Simulation summary

hydroxylated m-HfO$_2$($\bar{1}$11) with terminal and bridging OH coverages of 2.3 and 2.3 nm⁻², Hf atom (bonded to 4 O, and to 2 O of the surface) of intact adsorbed Hf(OtBu)4, surface concentration Γ = 0.57 nm⁻²
functional: r²SCAN+rVV10
shortest Hf–O bond: 1.93 Å
length of the longest hafnium–oxygen bond: 2.16 Å
minimum Hf–O bond distance to the substrate: 2.21 Å
Hf-O bond length to surface (max): 2.30 Å
vertical distance above the highest heavy atom of the adsorbate-free surface: 1.1 Å